Computed values

Crystal  Symmetry  System  Theory  Remark  Calculated lowest direct band-gap energy E_dir [eV]  experiment
PbSiCS  R3m  sheet, 1 layer  PBE+D3(BJ)  -  0.578  -
rhombohedral GeTe  -  (11-20)-oriented surface, 10.4 Å slab  GGA-PBEsol  -  0.774  -
SnGeSeTe  R3m  (11-20) surface, 8.5 Å film  GGA-PBE  -  0.854  -
Be2YN2Br  P-6m2  (11-20) surface, 4.7 Å film  r²SCAN  doubtful: the cells may differ in a second way, such as a distortion that only some of them made, so their differences needn't come from the stated change  1.650  -
Mg5S3Se2  R3m  -  HSE  -  3.671  -
ScAlCTe  R3m  -  HSE03  -  1.413  -
InN  -  (10-10)-oriented surface, 12.2 Å slab  HSEsol  -  0.842  bulk InN (P63mc): band gap 0.7 eV (approximate)
SiGe  Pmma  (001)-oriented surface, H-terminated 11.0 Å slab  MS2  -  1.459  -